With PET-OMat-S (machine-learned potential), we obtain for Mn2Al (No. 139) a volume of 11 Å³/atom.
With PET-OMat-S (machine-learned potential), we obtain for Ga2S2Se (I41md) an enthalpy of formation of -0.6 eV/atom.